Computed values

| Compound | System | Method | Ground-state Bader charge of Ge [e] | Change in Ge Bader charge relative to the perfect crystal [e] |
|---|---|---|---|---|
| alpha-Ge | hydrogen–hydrogen defect pair (H<sub>i</sub>–H<sub>i</sub>), at the measured lattice, charge 0, atom: Ge with 4 Ge at 2.44 to 2.45 Å, 4.8 Å from the defect | r2SCAN | -0.01 | -0.01 |
| zincblende Si<sub>0.5</sub>Ge<sub>0.5</sub> | fluorine interstitial, an ordered alloy, charge -1, atom: Ge with 4 Si at 2.41 to 2.52 Å, 4.4 Å from the defect | r2SCAN | -0.31 | 0.04 |